DFT results

DFT (r2SCAN) run on cubic AlIrNiTi (#216), Mössbauer hyperfine parameters of 193Ir finished: quadrupolar splitting for Ir = 0.13 mm/s, principal EFG component V_zz at the Ir site = 0.86 ×10²¹ V/m², quadrupole asymmetry parameter for iridium = 0.00
HSE06+SOC run on orthorhombic palladium dioxide (#58) finished: thermoelectric power of the undoped crystal at 600 K = -440 μV K⁻¹, thermoelectric power of the undoped crystal at 900 K = -410 μV K⁻¹
DFT (r2SCAN) run on Sr8Fe8O23 (I4/mmm) finished: paramagnetic Curie temperature θ_p = 216 K
DFT (r2SCAN) run on SrAg2AuIn (Imm2) finished: unsigned quadrupole coupling constant (QCC) of Au = 258 MHz, highest Au NQR frequency = 133 MHz
r²SCAN+SOC run on ZrFe10Si2 (Immm) finished: m_orb(Zr) for M ∥ b = -0.018 Bohr magnetons, m_orb(Si) for M ∥ b = -0.001 Bohr magnetons, local orbital moment on Zr for spin quantisation along the a axis = -0.021 Bohr magnetons, local orbital moment on Si for spin quantisation along the a axis = -0.003 Bohr magnetons
DFT (r2SCAN) run on tetragonal Ir2CeB2C (#139) finished: principal EFG component V_zz at the Ir site = 47.5 ×10²¹ V/m², quadrupole asymmetry parameter for iridium = 0.01, unsigned quadrupole coupling constant (QCC) of Ir = 938 MHz, highest Ir NQR frequency = 469 MHz, principal EFG component V_zz at the B site = -1.16 ×10²¹ V/m²
r²SCAN+SOC run on tetragonal PdCoSc2 (#123) finished: local orbital moment on Sc for spin quantisation along the a axis = -0.006 Bohr magnetons
r²SCAN with HSE06 band edges run on 3C-SiC (F-43m), Nb on Si's site (remark: further charges may be stable) finished: (+/0) level relative to the valence band maximum = 2.07 eV, donor ionization energy (+/0) = 0.16 eV
DFT (r2SCAN) run on tetragonal In4Ti2Y (#139) (remark: With all its spins parallel, the crystal lies 16 meV per spin above this order in r2SCAN, which is far more than in the model. So its spins don't follow the model, and none of these values can be relied on) finished: Néel temperature = 150 K, T_ord (mean field) = 329 K, spin wave (SW) bandwidth W_SW = 264 meV, highest magnon speed = 17 km s⁻¹
r²SCAN+rVV10 run on monoclinic BiHgSb (#11) finished: principal EFG component V_zz at the Hg site = -4.95 ×10²¹ V/m², quadrupole asymmetry parameter for mercury = 0.18, unsigned quadrupole coupling constant (QCC) of Hg = 46.3 MHz, highest Hg NQR frequency = 23.3 MHz
r²SCAN+U run on trigonal IrNiAcO6 (#149) finished: formation energy from the elements = -1.73 eV atom⁻¹
DFT (r2SCAN) run on tetragonal SnZn2La5 (#140), Mössbauer hyperfine parameters of 119Sn finished: Sn isomer shift relative to CaSnO3 or SnO2 = 1.85 mm/s, quadrupolar splitting for Sn = 1.02 mm/s, principal EFG component V_zz at the Sn site = -12.3 ×10²¹ V/m², quadrupole asymmetry parameter for tin = 0.00